First-principles data

Q: What does r²SCAN+rVV10 give for the reaction H* + H* → H2(g) (recombinative desorption) at an adatom and the nearest rest atom (Ge-H and Ge-H) on otherwise clean Si(111)-2×2 with adatoms (1.54 nm² cell) (remark: its electronic state is in doubt)?
A: The zero-point correction to the activation barrier is -0.08 eV.

Task: estimate the scalar-relativistic r²SCAN result for an isolated neutral Nb–Ta atom pair (lowest electronic state found, spin-unrestricted).
Answer: net number of unpaired spins (0.8 Å apart) 0.00, net number of unpaired spins (0.9 Å apart) 0.00, net number of unpaired spins (1 Å apart) 0.00, net number of unpaired spins (1.1 Å apart) 0.00, net number of unpaired spins (1.2 Å apart) 0.00 and net number of unpaired spins (1.3 Å apart) 0.00

Q: What does HSE06 on r²SCAN geometries give for an O atom (bonded to 4 In; 2.89 Å from the defect) at an O vacancy holding one H (charge +1; as H on metal; the missing O was bonded to 3 In; nearest metals In at 1.9 Å, In at 2.3 Å, In at 2.4 Å, In at 3.4 Å and In at 4.0 Å) in amorphous In2O3 (remark: such values missed their lab check; a learned potential made the glass)?
A: The quadrupole coupling C_Q of ¹⁷O is 1.27 MHz.

Task: estimate the r²SCAN + dilute-defect thermodynamics with r²SCAN vibrations result for antisite palladium on the aluminum sublattice (Pd<sub>Al</sub>) in Al<sub>3</sub>Pd<sub>2</sub> [P-3m1] (site of multiplicity 1 and symmetry -3m.) (remark: not checked against measurements).
Answer: log10 of the equilibrium concentration per lattice site at 400 °C (stoichiometric crystal) -20.3, log10 of the equilibrium concentration per lattice site at 400 °C (0.2 at.% excess Al) -22.0 and log10 of the equilibrium concentration per lattice site at 400 °C (0.2 at.% excess Pd) -17.9

Q: What does PBEsol on rescaled r²SCAN geometries give for an unsupported 0.68-nm-thick nanosheet with (110) faces, made of MoSi<sub>2</sub> [I4/mmm] (3 atomic layers, with 5.6 Cl atoms/nm² adsorbed in an ordered layer on the top face)?
A: The density of states at the Fermi level (per atom of the conductor) is 0.768 states/(eV atom).

Task: estimate the RPBE//rev-vdW-DF2 result for Ta(cyclo[CCHCHCHCH])(CO)4 adsorbed on Al-terminated Al3Ta(110) (remark: the same calculation in rev-vdW-DF2 missed its lab check).
Answer: formation energy (against Ta(s), CH4(g), H2O(g) and H2(g)) 14.79 eV

Q: What does B3LYP-D4/C-PCM give for the second transition state in the aqueous cleavage of the Si-O bond of Si(OH)2F-OSi(OH)3 (a cluster model of SiO2) by OH⁻ with N(CH3)4⁺ (3 further explicit waters, etchant at 1 mol/L, its parts already together, associative path; at this point: Si-O breaks)?
A: The Si-O distance (bond to the leaving group) is 2.390 Å and the magnitude of the imaginary frequency is 91 cm-1.

Q: What does r²SCAN+rVV10 give for bilayer SnSe<sub>2</sub> with parallel AbC AbC stacking (sites lettered from the bottom, anions in capitals) (remark: not checked against measurements)?
A: The valence band maximum relative to the vacuum above (at 0.29 of the way from Γ to M) is -6.298 eV, the share of the valence band maximum on layer 1 from the bottom is 50 %, the share of the valence band maximum on layer 2 from the bottom is 50 %, the conduction band minimum relative to the vacuum above (at M) is -5.312 eV, the share of the conduction band minimum on layer 1 from the bottom is 50 % and the share of the conduction band minimum on layer 2 from the bottom is 50 %.

Task: estimate the r²SCAN-D4//ωB97X-D3(BJ) result for gaseous SiCl(OH)3 (name: chlorotrihydroxysilane) (remark: not checked against measurements).
Answer: vertical ionization energy 11.06 eV and adiabatic ionization energy 10.67 eV

Q: What does r²SCAN+rVV10 give for the etch step (*O)3SiF + HCl(g) + H2O(g) → (*O)2SiClF + *OH + H2O(g) (HCl breaking the Si-O back bond, with H2O as the proton's relay) on α-cristobalite SiO2(101) with 4.9 single silanols per nm² (1.63 nm² cell)?
A: The change in the cell's outward dipole (after the step, with any gaseous product gone, from the surface before the step) is 0.20 e Å.

Q: What does CCSD(T)//ωB97X-D3(BJ) give for gaseous RuF2Cl2 (name: dichlorodifluororuthenium) (remark: not checked against measurements)?
A: The anion vertical detachment energy is 4.77 eV.

Q: What does B2GP-PLYP-D3(BJ)//ωB97X-D3(BJ) give for the gas-phase dissociative ionization e⁻ + PCl2(OiPr) → PCl2⁺ + OiPr + 2 e⁻ (remark: not checked against measurements)?
A: The thermochemical threshold energy at 0 K is 12.44 eV.

Q: What does RPBE//r²SCAN+rVV10 give for the reaction HBr(g) → Br(surface) + 1/2 H2(g) on clean Ag(100) surface after uptake of 9.0 Br atoms/nm² (1.33 nm² cell) (remark: r2SCAN+rVV10 missed its lab check; a rebuilt layer, which a real surface needn't reach)?
A: The mean reaction energy (from zero up to this coverage) is -0.44 eV.

Task: estimate the transition-state theory on optB88-vdW//r²SCAN+rVV10 result for MoF6 adsorbed on a full inhibitor layer of ethanol (bound by EtOH → C2H5O* + ½ H2; 6.7 per nm²) on TiN(100) (clean surface) (1.78 nm² cell) (remark: not checked against measurements; each molecule is taken to wait as the bound ion; it binds more strongly between the inhibitors; its electronic state is in doubt; the adsorbed precursor is ionized, so this holds only at about one per cell; with estimated vibrations).
Answer: Arrhenius activation energy of molecular desorption (400 °C) 1.37 eV, log10 of the rate constant of molecular desorption in s⁻¹ (250 °C) 2.1, log10 of the rate constant of molecular desorption in s⁻¹ (400 °C) 5.1 and log10 of the rate constant of molecular desorption in s⁻¹ (550 °C) 6.9

Q: What does RPBE-D3//r²SCAN+rVV10 give for AlCl3 adsorbed on Ge(100)-(2×1), with one SH and one H on each dimer, and every SH on the same side of the row (coverage 0.78 per nm², intact) (remark: not checked against measurements)?
A: The adsorption energy (against half a free Al2Cl6 molecule) is -0.69 eV.

Task: estimate the ωB97M-V/SMD//B3LYP-D4 result for the second intermediate in the aqueous cleavage of the Ge-Sn bond of GeF3-SnH3 (a cluster model of GeSn) by F⁻ (3 further explicit waters, etchant at 1 mol/L, associative path; at this point: adduct).
Answer: Ge-Sn Wiberg bond order (bond to the leaving group) 0.86, intrinsic atomic orbital charge on the central Ge 1.41 e, intrinsic atomic orbital charge on the leaving Sn 0.48 e and Ge-O Wiberg bond order (new bond) 0.29

Task: estimate the r²SCAN+rVV10 result for antipolar orthorhombic (Pbca) Hf0.5Zr0.5O2 with La on 6.25% of the cation sites, Si on 3.12% of the cation sites and compensating vacancies on 1.56% of the O sites (stress-free, one quasi-random Zr15Hf14La2SiO63 cell).
Answer: mean Bader charge of La 2.14 e, mean Bader charge of Hf 2.72 e, mean Bader charge of Zr 2.69 e, mean Bader charge of Si 3.28 e and mean Bader charge of O -1.36 e

Q: What does r²SCAN + SOC give for V3B4 [Immm] (remark: not checked against measurements)?
A: The Fermi surface area summed over both spins is 32.5 Å⁻², the mean Fermi velocity is 4.71 ×10⁵ m/s and the density of states at the Fermi level is 0.383 states/(eV atom).

Task: estimate the r²SCAN+rVV10 result for the band of the C-H stretch of CH3 bonded to Al and Si (one mode per cell) at the reacting site after the step SiMe3(NMe2) → SiMe3* + NMe2* on bare AlN(10-10) (0.9 nm² cell) (remark: the product may have lower forms).
Answer: mean length of the stretching bonds 1.096 Å and Cartesian force constant between the bond's two atoms (along the bond) 30.1 eV/Å²

Q: What does r²SCAN + transition-state theory with a kT/h prefactor give for a Si DB backed by three O atoms near the Si<sub>0.5</sub>Ge<sub>0.5</sub>(001)/SiO<sub>2</sub> interface, Si<sub>0.5</sub>Ge<sub>0.5</sub> strained to Si (3.6 Å into the amorphous SiO2 from interface 2, total charge +1, reaction: Si-H + H on an anion → bare Si + H2) (remark: one path at one site in one model; the same calculation in HSE06 missed its lab check)?
A: The log10 of the zero-point-corrected forward rate per second (at 125 °C) is 6.1, the log10 of the zero-point-corrected forward rate per second (at 400 °C) is 9.1, the log10 of the zero-point-corrected reverse rate per second (at 125 °C) is 8.8 and the log10 of the zero-point-corrected reverse rate per second (at 400 °C) is 10.7.

Task: estimate the hybrid DFT (HSE06) result for polar orthorhombic Hf<sub>0.5</sub>Zr<sub>0.5</sub>O<sub>2</sub> (space group 29) with cation-site Gd at 18.8% and compensating O vacancies on 4.69% of the O sublattice (stress-free, one quasi-random Hf13Zr13Gd6O61 cell, single domain, axis 1 the long one and 3 along the polarization as counted from fluorite) (remark: not checked against measurements; the polar phase is strongly distorted; a more distorted form of the stress-free polar phase is lower).
Answer: elastic constant C44 63 GPa, elastic constant C55 63 GPa and elastic constant C66 78 GPa

Task: estimate the r²SCAN-D4//ωB97X-D3(BJ) result for the gas-phase dissociative ionization e⁻ + TiEtCl → TiCl⁺ + C2H5 + 2 e⁻ (remark: not checked against measurements).
Answer: thermochemical threshold energy at 0 K 9.60 eV

Task: estimate the RPBE//rev-vdW-DF2 result for CH<sub>3</sub>CH(CH<sub>3</sub>)NCCH<sub>2</sub> adsorbate on NiSi<sub>2</sub>(111), Si-terminated (remark: the same calculation in rev-vdW-DF2 missed its lab check).
Answer: adsorption energy (negative if bound) -0.92 eV and formation energy (against CH4(g), NH3(g) and H2(g)) 5.86 eV

Task: estimate the transition-state theory on rev-vdW-DF2//r²SCAN+rVV10 result for MoCl5 adsorbed on a full inhibitor layer of butanethiol (bound by BuSH → C4H9* + S* + ½ H2; 2.7 per nm²) on clean W(110) (1.48 nm² cell) (remark: not checked against measurements; the inhibitors move aside, over an unknown barrier; with estimated vibrations).
Answer: Arrhenius activation energy of molecular desorption (400 °C) 4.17 eV, log10 of the rate constant of molecular desorption in s⁻¹ (250 °C) -21.6, log10 of the rate constant of molecular desorption in s⁻¹ (400 °C) -12.6 and log10 of the rate constant of molecular desorption in s⁻¹ (550 °C) -6.9

Task: estimate the DFT (r2SCAN) result for CdZr<sub>2</sub> [I4/mmm] (r2SCAN structure).
Answer: product ρλ of resistivity and mean free path (constant mean free path, along a) 11.4 ×10⁻¹⁶ Ω m², product ρλ of resistivity and mean free path (constant mean free path, along c) 17.8 ×10⁻¹⁶ Ω m² and product ρλ of resistivity and mean free path (constant mean free path, from the conductivity's mean over directions) 13.0 ×10⁻¹⁶ Ω m²

Q: What does TASK give for a Si vacancy near the interface of HfO2/SiO2 on Si0.75Ge0.25(001) strained to Si (1.7 Å into the Si0.75Ge0.25 from interface 1, the upper (001) face of Si0.75Ge0.25 against SiO2, at a site bonded to 1 Ge + 3 Si) (remark: one site in one model; one charge is only metastable; a nearby site is lower; a lower state of another sort isn't counted; includes a wider rearrangement of the stack; the same calculation in HSE06 missed its lab check)?
A: The transition level above valence band of Si0.75Ge0.25 (+1/0) is -0.36 eV.

Task: estimate the transition-state theory on optB88-vdW//r²SCAN+rVV10 result for the reaction MoOCl4 → MoOCl3* + Cl* at a full inhibitor layer of ethanol (bound by EtOH → C2H5O* + ½ H2; 5.9 per nm²), less one molecule per cell, on clean Mo(110) (1.54 nm² cell, gas at 10 Pa) (remark: not checked against measurements; an upper limit; the inhibitors move aside, over an unknown barrier; the reference layer relaxed to a lower form; with estimated vibrations).
Answer: log10 of the reaction probability per collision (400 °C) 0.0

Q: What does DFT (r2SCAN) give for an O atom (bonded to 3 In and 1 Zn; 3.26 Å from the defect) at an O vacancy (charge +2; the missing O was bonded to 1 In, 1 Ga and 2 Zn; nearest metals Zn at 2.0 Å, Zn at 2.3 Å, In at 2.6 Å, Ga at 2.9 Å and Ga at 3.2 Å) in amorphous indium gallium zinc oxide with an atomic ratio of In:Ga:Zn = 5:1:3 (remark: such values missed their lab check; a learned potential made the glass; includes a lasting rearrangement of the glass)?
A: The quadrupole coupling C_Q of ¹⁷O is 2.35 MHz and the field-gradient asymmetry η is 0.34.

Q: What does rev-vdW-DF2//r²SCAN+rVV10 give for HfF4 adsorbed on amorphous Si2N2O with 1.7 NH2, 3.4 OH and 3.4 NH per nm² (coverage 0.85 per nm², intact) (remark: not checked against measurements; one small patch, and a learned potential made the glass; the surface is metastable, as it has a lower form)?
A: The adsorption energy (negative if bound) is -1.60 eV.

Task: estimate the HSE06 on r²SCAN geometries result for an O atom (bonded to 2 In and 2 Ga; 2.61 Å from the defect) at interstitial H (charge -1; as H on metal; nearest metals Ga at 1.8 Å, In at 1.9 Å, In at 2.7 Å, Ga at 2.9 Å and Ga at 3.4 Å) in a-InGaO (In:Ga = 1:2) (remark: such values missed their lab check; a learned potential made the glass; usually not the lowest form at this charge).
Answer: quadrupole coupling C_Q of ¹⁷O -2.16 MHz

Q: What does DFT (r2SCAN) give for an O atom (bonded to 2 In and 1 Ga; 3.73 Å from the defect) at interstitial H (charge -1; as a hydroxyl; nearest metals Ga at 2.5 Å, In at 2.6 Å, In at 2.8 Å, In at 2.9 Å and In at 3.0 Å) in a-InGaO (In:Ga = 1:1) (remark: not checked against measurements; a learned potential made the glass; metals trap two of the electrons, and in HSE06 such forms are almost never as stable as charge +1; includes a lasting rearrangement of the glass; without the cell's charged background, about 0.2 eV higher per unit of positive charge; with the core hole its sign may differ)?
A: The initial-state O 1s binding-energy shift (relative to its element's mean in the defect-free film) is -0.27 eV and the initial-state O 1s binding-energy shift (relative to the same atom without the defect) is -0.12 eV.

Task: estimate the LAK on r²SCAN geometries result for an O atom (bonded to 3 Ga at 1.83 to 2.02 Å) in a-InGaO (In:Ga = 1:5) (defect-free, quenched sample 2) (remark: such values missed their lab check; a learned potential made the glass).
Answer: quadrupole coupling C_Q of ¹⁷O 4.99 MHz